Computed values

rev-vdW-DF2 gives Ti(NH)Br₂ adsorbed on the N/Ti-terminated TiN(100) surface a minimum adsorbate–surface Ti–N distance of 1.98 Å, a shortest adsorbate-surface Ti-Ti bond length of 2.79 Å, a minimum adsorbate–surface Br–Ti distance of 2.87 Å, a minimum adsorbate–surface N–Ti distance of 2.04 Å, a Ti–Br bond length in the adsorbate of 2.47 Å and a Ti–N bond length in the adsorbate of 1.80 Å. CCSD(T) with measured sublimation enthalpies predicts that the reaction Ru(Me-amd)2(CO)2(g) + 5 CH3CH(CH3)OH(g) → Ru(s) + 5 CH3C(CH3)O(g) + 2 CH2CO(g) + 2 N2(g) + 6 CH4(g) (Me-amd: N,N'-dimethylacetamidinate) has a reaction enthalpy at 298 K of 0.22 eV. ωB97M-V//r2SCAN+rVV10 predicts that the reaction Al(NMe2)* + F* + Ga(NMe2)3(g) → Al(NMe2)2* + GaF(NMe2)2(g) at a top Al atom (originally bonded to 4 F and 2 O) on non-crystalline AlOF (in a rebuilt form of the surface, 1.39 nm² cell) (remark: not checked against measurements; one site of one small amorphous model) has an energy change on ligand uptake of 0.10 eV. rev-vdW-DF2 gives the band of the scissor of NH2 bonded to Hf and Si (one mode per cell) at the reacting site after the step N-H* + HfCl4 → N-HfCl3* + HCl on Si(100)-(2×1), with one NH2 and one H on each dimer, and every NH2 on the same side of the row (1.2 nm² cell) (remark: the product may have lower forms) a ν̃_harm of 1494 cm⁻¹. PBE0-D3(BJ) predicts that the gas-phase reaction Y(OAc)3 → Y(OAc)2 + OAc (remark: not checked against measurements; the functionals disagree widely) has a bond dissociation enthalpy, ΔH_298 of 568.7 kJ/mol and a reaction entropy at 298 K and 1 bar of 182 J/(mol K). r2SCAN with HSE06 band edges predicts that Te on Si's site in FeSi-type RuSi (P213) (remark: an unsure finite-size correction; spin-orbit coupling matters here, and is left out; a level near a band edge may be too shallow; may be too deep; a charge may not be stable; only probably shallow; this method missed its lab check) has a charge-state transition level (0/+1) referenced to the VBM of 0.70 eV and a donor ionization energy (0/+1) of 0.05 eV. DFT-PBEsol gives Sr-doped polar orthorhombic ZrO₂ (Pca2₁) with Sr on 6.25% of cation sites and charge-compensating vacancies on 3.12% of O sites (stress-free, one quasi-random Zr30Sr2O62 cell, single domain, axis 1 the long one and 3 along the polarization as counted from fluorite) (remark: not checked against measurements) a piezoelectric modulus e33 of -1.45 C/m², a piezoelectric modulus e31 of -1.11 C/m², a piezoelectric modulus e32 of -1.95 C/m², a piezoelectric modulus e15 of -0.28 C/m² and a piezoelectric modulus e24 of 0.61 C/m². PBEsol ΔSCF on r2SCAN+rVV10 geometries gives a surface Ir atom (bonded to H and 9 Ir; 1.2 Å below the adsorbate-free surface's top heavy atom) beside intact adsorbed SiH(NMe2)3 on Ir(111) with a quarter monolayer of O adsorbed at fcc hollows in a (2×2) pattern (coverage 0.98 per nm²) (remark: its lab check passed, but had no case like this; at best metastable, as a reacted form is lower) an Ir 4f7/2 binding energy (referenced to the Fermi level, calibrated to one measured line) of 60.40 eV and a ΔEB(Ir 4f7/2) relative to the substrate line of -0.41 eV. PBE0-D3(BJ) on r2SCAN+rVV10 geometries predicts that the reaction Si-CH3 + H2 → Si-H + CH4 of one molecule with one Si-CH3 bond in amorphous SiCN:H dielectric whose H atomic fraction is 39% (represented by Si₃₆N₂₂C₂₈H₅₄) (at one 1.86 Å bond picked for a low transition state, with the attacked Si bonded to 3 N and 1 C, and the leaving C to 3 H and 1 Si at angles of 109°, 112° and 113° to the bond) (remark: the same calculation in r2SCAN+rVV10 missed its lab check on reaction energies; the glass is a bond-switching model) has an E(reacted glass) + E(gas-phase by-product) − E(pristine glass) − E(gas-phase reactant) of -0.11 eV. DFT-PBEsol predicts that silicon-doped wurtzite Al₀.₆₇Sc₀.₃₃N (12.5% of the cation sites) with 4.17% compensating cation vacancies (stress-free, one quasi-random Al24Sc16Si6N48 cell) (remark: not checked against measurements) has a cell length a of 3.249 Å and a c-axis length of 4.974 Å. ωB97M-V//ωB97X-D3(BJ) gives the gas-phase abstraction Si(CH3)3(N(CH3)2) + CH3 → Si(CH2)(CH3)2(N(CH3)2) + CH4 an Eckart κ(T) for the highest transition state at T = 100 °C of 12, an Eckart κ(T) for the highest transition state at T = 200 °C of 4.2, an Eckart κ(T) for the highest transition state at T = 300 °C of 2.6 and an Eckart κ(T) for the highest transition state at T = 400 °C of 2. LAK on r2SCAN geometries predicts that a Zn atom (bonded to 5 O; 3.74 Å from the defect) at an O vacancy (charge 0; the missing O was bonded to 3 In; nearest metals In at 1.8 Å, In at 1.8 Å, In at 2.1 Å, Ga at 3.6 Å and Zn at 3.7 Å) in amorphous indium gallium zinc oxide with an atomic ratio of In:Ga:Zn = 3:1:2 (remark: such values missed their lab check; a learned potential made the glass) has a ⁶⁷Zn C_Q of 12.6 MHz. r2SCAN ΔSCF on HSE06 geometries predicts that a Zn atom (bonded to 4 O at 1.90 to 2.11 Å; 7.1 Å into the amorphous In3GaZn2O8 from the interface) in a stack of amorphous Al2O3 on amorphous In3GaZn2O8 (remark: atoms' shifts narrowly missed their lab check; one small model of the interface) has a Zn 2p core-level shift with respect to the mean binding energy in the a-In₃GaZn₂O₈ interior of 0.33 eV. DFT-r2SCAN predicts that an O atom (neighbours Ga at 1.93 Å (which has 5 O), Ga at 1.93 Å (5 O), In at 2.09 Å (5 O); 3.69 Å from the defect) at an O vacancy (charge +1; the missing O was bonded to 1 In, 1 Ga and 1 Zn; nearest metals In at 2.3 Å, Zn at 2.3 Å, Ga at 2.6 Å, Zn at 3.2 Å and Ga at 3.6 Å) in amorphous indium gallium zinc oxide with an atomic ratio of In:Ga:Zn = 1:3:2 (remark: not checked against measurements; a learned potential made the glass; it may ionize in a larger cell; this form is never the stable one in HSE06) has a ¹⁷O isotropic hfcc of -50.0 MHz, a ¹⁷O hyperfine tensor eigenvalue closest to zero of -37.9 MHz, an intermediate-magnitude ¹⁷O A-tensor principal component of -38.1 MHz and a principal ¹⁷O HFCC (largest in magnitude) of -74.0 MHz. HSE06-D3(BJ)//r2SCAN+rVV10 predicts that the etch step (*N)2(*NH)SiF + HF(g) + HF(g) → (*N)2SiF2···*NH2 + HF(g) (HF adding across the Si-N back bond (to *NH), with a second HF as the proton's relay) on β-Si₃N₄(0001) slab covered with 6.0 F/nm² and 6.0 NH/nm² (1.50 nm² cell) (remark: one edge is a state of the slab's back) has a slab LUMO energy vs. vacuum after reaction, with any gas-phase product removed of -2.13 eV. r2SCAN on r2SCAN+rVV10 geometries gives intact adsorbed ZrI4 on clean Cu(111) (coverage 1.14 per nm²) a work function after adsorption of 4.36 eV.